Calculated properties

the aqueous equilibrium [Co(C3H3O4)(H2O)5]⁺ ⇌ [Co(C3H2O4)(H2O)4] + H2O + H⁺, ligand, in any protonation state: malonate by PBE0-D3(BJ)/SMD//B3LYP-D4 with no outer waters and a literature proton hydration energy (remark: the same calculation in ωB97M-V/SMD missed its lab check; the method's mean absolute error on like measurements is 4.1 log units) => dissociation constant (pKa, 25 °C) 4.4
reaction of [Bi(OH)3] with H2O in water to give [Bi(OH)4]⁻ and H⁺ by LC-ωPBE-D3(BJ)/SMD//B3LYP-D4 with no outer waters and a literature proton hydration energy (remark: the same calculation in ωB97M-V/SMD missed its lab check; the method's mean absolute error on like measurements is 4.1 log units) => dissociation constant (pKa, 25 °C) 19.5
formation of the [Ni(SO$_4$)(OH)(H$_2$O)$_4$]⁻ anion by H⁺ release from aqueous [Ni(SO$_4$)(H$_2$O)$_5$], ligand, in any protonation state: sulfate by PBE0-D3(BJ)/SMD//B3LYP-D4 with no outer waters and a literature proton hydration energy (remark: the same calculation in ωB97M-V/SMD missed its lab check; the method's mean absolute error on like measurements is 4.1 log units) => dissociation constant (pKa, 25 °C) 15.0
H⁺ release from C$_2$H$_6$O$_2$ forming C$_2$H$_5$O$_2$⁻ in aqueous medium, ligand, in any protonation state: ethylene glycol by DLPNO-CCSD(T)/CBS//B3LYP-D4 plus ωB97M-V/SMD solvation with no outer waters and a literature proton hydration energy (remark: the same calculation in ωB97M-V/SMD missed its lab check; the method's mean absolute error on like measurements is 3.2 log units) => dissociation constant (pKa, 25 °C) 24.8